Simulation summary

Crystal; Symmetry; Case; Method; Remark; Result
insertion channel of the gas-phase GeH₂ + SiH(CH₃)₃ reaction leading to CH₃Si(CH₃)₂GeH₃; -; -; CCSD(T)//ωB97X-D3(BJ); -; H(products) − H(reactants) at 298 K -178.1 kJ mol⁻¹
MoP(PF₃)₂* → MoP(PF₃)* + PF₃* on the Mo/N-terminated β-Mo₂N(001) surface; -; -; rev-vdW-DF2; "this method missed its lab check; the barrier may be too low, as DFT didn't follow the whole path"; energy barrier for the surface reaction from the adsorbed initial state 1.19 eV
Fe_3 on hydroxylated m-HfO₂(-111) (2.3 terminal and 2.3 bridging OH groups per nm²); -; most favorable adsorption geometry found, cluster unreacted with the surface; GGA-PBEsol; "the same calculation in r2SCAN+rVV10 missed its lab check; rests on an intact structure that is metastable against reacting with the surface"; "Eb/n relative to isolated adatoms (positive = attractive) 1.15 eV; excess energy per atom relative to the bulk metal 2.37 eV; cohesive energy per atom of the adsorbed cluster, including its bonding to the surface, vs. free atoms (positive = bound) 3.29 eV"
RhSi; Pnma, no. 62; vacancy-mediated Sb diffusion, replacing silicon, paired with a silicon vacancy, b the shortest and c the longest axis; r²SCAN; "not checked against measurements; activation energies built on it missed their lab check"; "diffusion barrier along [010] 1.54 eV; upper bound on the migration barrier for three-dimensional diffusion 2.89 eV; energy of the highest solute–vacancy exchange transition state above the lowest-energy solute–vacancy pair 1.54 eV"
gaseous CuCl(vtms); -; name: chloro(vinyltrimethylsilane)copper; binary-encounter-Bethe (BEB) theory on G0W0 levels//ωB97X-D3(BJ); not checked against measurements; "electron-impact total ionization cross section (TICS) at 70 eV 22.8 Å²; electron-impact total ionization cross section (TICS) at 100 eV 22.8 Å²; electron-impact total ionization cross section (TICS) at 200 eV 19.2 Å²; electron-impact total ionization cross section (TICS) at 500 eV 12.0 Å²; electron-impact total ionization cross section (TICS) at 1000 eV 7.45 Å²"
substitutional Co on the Al site at the Σ5(210)[001] symmetric tilt grain boundary of CsCl-type RuAl; -; 0.84 at/nm² of solute; PBEsol + Landauer transport; "the same calculation in r2SCAN missed its lab check on pure metals' clean boundaries; what a magnetic solute adds depends strongly on the functional; the functionals differ on the solute's moment; may not be converged"; "spin-up specific resistance 3.55 fΩ m²; specific resistance for spin-down electrons 3.45 fΩ m²"
non-crystalline In–Ga–Zn oxide with [In]:[Ga]:[Zn] = 2:3:1; -; "Ga atom (bonded to 4 O; 3.15 Å from the defect) at an O vacancy (charge 0; the missing O was bonded to 3 In; nearest metals In at 1.4 Å, In at 2.1 Å, In at 2.2 Å, Ga at 3.1 Å and Zn at 3.3 Å)"; r²SCAN; "not checked against measurements; a learned potential made the glass; with the core hole its sign may differ"; "initial-state chemical shift of the Ga 1s binding energy from its mean in the defect-free film -0.59 eV; initial-state chemical shift of the Ga 1s XPS binding energy from the same atom's defect-free value 0.07 eV"
ordered Mg₀.₂₅Zn₀.₇₅Se; P-43m, no. 215; I_Se defect, ordered compound, μi set to the pure elements; rev-vdW-DF2 with HSE06 band edges; "not converged with the cell's size; not checked against measurements"; "ΔHf (EF = E_VBM + Eg/2) 0.69 eV; favoured charge state with the Fermi energy at the middle of the band gap 1 e"
wurtzite ZnO; P63mc; Ga on Zn's site next to N on O's site, charge +1, spin 1/2, about Cs symmetry, nucleus: Zn with 3 O at 1.93 to 1.94 Å and 1 N at 2.15 Å, 2.15 Å from the atom with the most spin; HSE; the isotropic part lacks core polarization; "smallest-magnitude principal value of the ⁶⁷Zn hyperfine tensor -8.20 MHz; middle ⁶⁷Zn A-tensor principal value (ordered by magnitude) -34.0 MHz; largest-magnitude principal value of the ⁶⁷Zn hyperfine tensor -35.8 MHz"
reaction NiCp(NO)* → Ni(NO)* + (Cp)* on Ni-terminated δ-Ni2Si(100) (axes b < a < c); -; -; RPBE//rev-vdW-DF2; an adsorbate's ring lies on the surface, and has nearly left its metal; energy barrier for the surface reaction from the adsorbed initial state 1.00 eV
additional O atom adsorbed on the Si-terminated (10-12) surface of TaSi₂ carrying 11.8 preadsorbed O per nm²; -; A = 1.53 nm²; optB88-vdW//rev-vdW-DF2; "the same calculation in rev-vdW-DF2 missed its lab check on clean surfaces; the surface itself rearranges; the layer rearranges into a lower form than its reference; the layer has a lower arrangement that the search missed"; "formation energy relative to H₂O(g) and H₂(g) -1.75 eV; adsorption energy relative to that on the clean surface (positive = destabilized) -0.10 eV"
clean InAs(111)B-2×2; -; reaction HCl(g) → Cl* + H* (dissociative adsorption) at two atoms of one trimer (bare As and bare As), 1.92 nm² cell; r²SCAN+rVV10; "this method missed its lab check on barriers; a lower path may exist"; "Ea from the adsorbed state 1.27 eV; energy of the transition state above the separated reactants 0.98 eV; activation energy of the reverse reaction 0.04 eV"
wurtzite GaN; -; F_N–Ge_Ga complex, spin state with total moment 1 μB for defect charge +2 and 0 μB for defect charge +1; HISS + one-dimensional multiphonon theory with HSE06 coupling; "one charge is never the lowest (negative U); the pair isn't bound at some charges; from an extrapolated curve; such values missed their lab check badly, and real capture can be far faster"; σn (direct multiphonon, 300 K, q = +2) 9.4e-16 cm²
Ti(0001) with 0.8×10¹⁴ Br/cm² on its terrace; -; etch step *TiBr + *Br → TiBr2(g) (the Ti is an adatom, and takes Br from the terrace), cell area 1.19 nm²; RPBE//r²SCAN+rVV10; "not checked against measurements; its electronic state is in doubt; other bonds change too; r2SCAN+rVV10's magnetism here may be an artefact"; ΔE to the adsorbed final state, prior to desorption 0.02 eV
bond-breaking step H₂O* → OH* + hydrogen adatom on iridium (211) with a preadsorbed CH₂CHCH₂ density of 1.8 nm⁻²; -; A = 1.09 nm²; harmonic transition-state theory on r²SCAN+rVV10//rev-vdW-DF2; the same calculation in rev-vdW-DF2 missed its lab check on clean surfaces' barriers; "base-10 logarithm of the forward reaction rate constant in s⁻¹ at 200 °C 8.2; base-10 logarithm of the forward reaction rate constant in s⁻¹ at 300 °C 8.9; base-10 logarithm of the forward reaction rate constant in s⁻¹ at 400 °C 9.5; log10 of the backward rate constant in site⁻¹ s⁻¹ at 300 °C and unit coverages 1.6"
InP; P6₃mc, no. 186; B4 structure, fully relaxed (pure) shear in the (0001)[1-100] system; RPBE; the same calculation in r2SCAN missed its lab check; ideal shear strength (first maximum of the true stress) 5.27 GPa
near-interface Ga dangling bond backed by three N, SiO₂ on the polar faces of Al₀.₂₅Ga₀.₇₅N; -; 0.6 Å into the Al0.25Ga0.75N from interface 1, the metal face, (0001), of Al0.25Ga0.75N against SiO2, total charge 0, reaction: Ga-F + H2O → Ga-OH + HF; RPBE + transition-state theory with a kT/h prefactor; "one path at one site in one model; not checked against measurements"; "log10 of the ZPE-corrected forward rate constant in s⁻¹ at 125 °C 2.8; log10 of the ZPE-corrected forward rate constant in s⁻¹ at 400 °C 7.1"
bare TiN(100) surface; -; Cl atom (bonded to W) of intact adsorbed WOCl4, adsorbed at a surface density of 0.86 × 10¹⁴ per cm²; r²SCAN ΔSCF on r²SCAN+rVV10 geometries; "not checked against measurements; a charge-transfer final state, so the main line may lie higher"; "Cl 2p3/2 binding energy shift relative to Cl bonded to W in gas-phase WOCl₄ (work function of the adsorbate-free surface added) -5.42 eV; electronic relaxation part of the work-function-corrected chlorine 2p3/2 XPS shift vs. Cl attached to W in WOCl₄ vapour (Φ of the adsorbate-free surface added) -1.87 eV"
polar orthorhombic (Pca21) ZrO2; -; clamped to the polar phase's (011) plane at -2% biaxial strain, in its own lowest orientation; r²SCAN+rVV10; not checked against measurements; "smallest of the three pseudocubic lattice parameters 5.068 angstrom; median of the three pseudocubic lattice parameters 5.072 angstrom; longest pseudocubic lattice parameter 5.165 angstrom"
gas-phase protonolysis TS for RhCl(PF₃)₂ + (CH₃)₂NNH₂ → Rh(CH₃N(CH₃)NH)(PF₃)₂ + HCl; -; on the singlet surface; ωB97X-D3(BJ); -; "d(H–Cl) of the forming bond 1.69 angstrom; Mayer's bond order for the nascent hydrogen-chlorine bond 0.50"
w-AlN; -; Au_Al defect, spin state with total moment 2 μB for defect charge 0 and 1 μB for defect charge -1; HSE; such barriers missed their lab check, and real ones can be far lower; Marcus barrier for hole capture in charge state -1 0.95 eV
Pd5 cluster adsorbed on clean NiAl(110); -; most favorable adsorption geometry found, cluster unreacted with the surface; RPBE; "the same calculation in r2SCAN+rVV10 missed its lab check; a larger cell may hold a lower, longer shape"; energy required to detach a single atom from the cluster onto the bare surface as an isolated adatom 0.15 eV
tetragonal SrTiO3; I4/mcm; Cr on Ti's site, charge -1, spin 3/2, about C1 symmetry, nucleus: O with 1 Ti at 1.87 Å, 1 Cr at 1.98 Å and 3 Sr at 2.67 to 2.76 Å, 1.98 Å from the atom with the most spin, mean of 3 alike; HSE; "some of the distortion may be the host's own; its structure isn't quite that of the measured centre"; "a_iso(¹⁷O) 3.18 MHz; anisotropic ¹⁷O hyperfine coupling constant b (A∥ = a + 2b) 0.74 MHz; ¹⁷O quadrupole coupling constant -1.81 MHz; ηQ 0.02; local spin population from Voronoi analysis 0.019 electrons; site-projected net spin of s character (PAW sphere) -0.001 electrons"
amorphous Ga-Zn-O with Ga:Zn = 1:2; -; "Zn atom (bonded to 4 O; 3.72 Å from the defect) (the lower in shift of 2 such) at interstitial H (charge -1; as a hydroxyl; nearest metals Ga at 2.3 Å, Ga at 2.5 Å, Ga at 2.5 Å, Zn at 3.0 Å and Zn at 3.5 Å)"; r²SCAN; "not checked against measurements; a learned potential made the glass; metals trap two of the electrons, and in HSE06 such forms are almost never as stable as charge +1; without the cell's charged background, about 0.2 eV higher per unit of positive charge; with the core hole its sign may differ"; "initial-state chemical shift of the Zn 1s binding energy from its mean in the defect-free film -0.62 eV; initial-state chemical shift of the Zn 1s XPS binding energy from the same atom's defect-free value -0.16 eV"
first transition state in the aqueous oxidation of the Ge-Si bond of GeH(SiH3)(OH)-SiH3 (a cluster model of SiGe) by H2O2 with HCl; -; "3 further explicit waters, etchant at 1 mol/L, its parts already together, multistep oxidation; at this point: Si-O forms and 2 H transfers"; ωB97M-V/SMD//B3LYP-D4; -; "Wiberg bond index of the Ge–Si bond to the leaving group 0.92; IAO partial charge of the central Ge 0.38 e; IAO charge on the leaving Si 0.59 e"
reaction Ni(iPr-dad)2(g) + 2 SiH2I2(g) → NiSi2(s) + 2 iPr-dad(g) + 2 H2(g) + 2 I2(g); -; iPr-dad: 1,4-diisopropyl-1,4-diazabutadiene; optB88-vdW//rev-vdW-DF2; this method missed its lab check, putting depositions too far uphill; "reaction energy (electronic) 2.49 eV; ΔG at 200 °C with each gas at 1 bar 0.35 eV; ΔG at 300 °C with each gas at 1 bar -0.06 eV; ΔG at 400 °C with each gas at 1 bar -0.47 eV"
p(2×2)-reconstructed clean Ge(100) with buckled dimers; -; one impact of a neutral 25 eV Ar atom, perpendicular incidence, path 1.00 Å from one Ge lying 1.6 Å below the top and 1.57 Å from a second Ge lying 3.0 Å below the top, slab temperature 0 K, depths referenced to the highest host atom, positive downward; r²SCAN molecular dynamics; one trajectory, not a mean; "ΔE_pot at 41.8 fs 6.56 eV; ΔE_pot at 82.2 fs 15.41 eV; ΔE_pot at 165.6 fs 16.10 eV; ΔE_pot at 228.6 fs 15.93 eV; ΔE_pot at 300.6 fs 13.51 eV; ΔE_pot at 342.6 fs 12.17 eV"
gas-phase reaction MoOCl₃ + (CH₃)₂NNH₂ → MoO(CH₃N(CH₃)NH)Cl₂ + HCl; -; -; transition-state theory with Eckart tunneling on PBE0-D3(BJ)//ωB97X-D3(BJ); "the same calculation in ωB97M-V missed its lab check on rates; overstated, as the saddle lies below the reactants"; "log10 k at 100 °C (high-pressure limit, k in cm³ molecule⁻¹ s⁻¹) -12.2; log10 k at 200 °C (high-pressure limit, k in cm³ molecule⁻¹ s⁻¹) -13.0; log10 k at 300 °C (high-pressure limit, k in cm³ molecule⁻¹ s⁻¹) -13.5; log10 k at 400 °C (high-pressure limit, k in cm³ molecule⁻¹ s⁻¹) -13.8"
a single Al adatom on Si(111), with one F on each top Si atom; -; -; transition-state theory on PBEsol with r²SCAN+rVV10's prefactor; "the same calculation in r2SCAN+rVV10 missed its lab check on barriers; an idealized termination; only a scale, as the barrier is under 3 kT"; "hopping rate per path in the easiest direction at 25 °C 1.9e+11 s⁻¹; hopping rate per path in the easiest direction at 100 °C 3e+11 s⁻¹; hopping rate per path in the easiest direction at 250 °C 5.1e+11 s⁻¹; hopping rate per path in the easiest direction at 400 °C 6.9e+11 s⁻¹"
(0001)-oriented hexagonal La₂O₃ with a hydroxylated surface carrying 10.0 OH sites per nm²; -; "surface O atom (bonded to 2 La, and to Ta of the adsorbate; level with the adsorbate-free surface's top heavy atom) beside the adsorbed product of the step O-H* + O-Ta(NMe2)4* → (O)2Ta(NMe2)3* + HNMe2 (earlier: Ta(NMe2)5 binds at O-H and loses NMe2 as HNMe2), adsorbed at a surface density of 0.83 × 10¹⁴ per cm²"; r²SCAN on r²SCAN+rVV10 geometries; "one of several forms of this termination; the surface is metastable, as it has a lower form; the product may have lower forms"; ground-state Bader charge of O -1.24 e
unpassivated clean GaAs(110) surface; -; reaction Te (adatom) + As (top layer) → Te (top layer) + As (adatom) (an adatom's exchange into the top layer), surface supercell of 1.35 nm²; r²SCAN+rVV10; not checked against measurements; ΔrE 0.27 eV
amorphous phase of GeSe; -; reaction Ge-Se + HCl → Ge-Cl + H-Se of one molecule with one Ge-Se bond, activated complex for one scissile bond (2.55 Å, chosen for a low TS), attacked Ge center bound to 2 Se, leaving-group Se to 2 Ge at 107° to the scissile bond; r²SCAN+rVV10; "a learned potential made the glass; the attacked bond doesn't fully break"; "partial-Hessian imaginary frequency (remaining host atoms fixed) 150 cm-1; d(Ge–Se) between the attacked and leaving atoms 2.77 angstrom; d(Ge–Cl) between the attacked atom and the Cl from the molecule 2.70 angstrom; separation between the incoming molecule's Cl and the transferred H 1.63 angstrom; distance between the leaving Se and the transferred H 1.66 angstrom"